First-principles data

At the r²SCAN+U level, RbNa$_{2}$NpI$_{6}$ (R3, No. 146) shows an E$_{form}$ of -1.5 eV atom⁻¹.
At the r²SCAN+rVV10 level, Sr2ZnAsP (P21/m) shows a first-neighbor distance r(Zn–P) of 2.25 Å, a first-neighbor distance r(Zn–As) of 2.52 Å and a first-neighbor distance r(Sr–P) of 2.92 Å.
According to DFT (r2SCAN), YMgCo (Cmcm, No. 63) has a shear modulus G of 27.9 GPa, a Young's modulus E of 71.3 GPa, a negative ratio of transverse to axial strain of 0.28, a theoretical density of 4.33 g cm⁻³, a bulk modulus B of 52.5 GPa and a universal anisotropic index of 1.0.
At the DFT (r2SCAN) level, MnAg$_{2}$Au (I4/mmm, No. 139) shows a Fermi-level density of states g(E$_{F}$) in the presence of SOC of 0.31 per eV per atom.